Computed values

According to r2SCAN+rVV10, Na2SnTe2 [Pnma] has a density of 4.26 g/cm³, a formation energy with respect to competing phases of 53 meV atom⁻¹ and an atomisation energy per atom of 2.87 eV atom⁻¹.

At the r2SCAN+rVV10 level, SrLaAsSe [P4/mmm] shows a density of 5.30 g/cm³, a formation energy with respect to competing phases of 46 meV atom⁻¹ and an atomisation energy per atom of 5.05 eV atom⁻¹.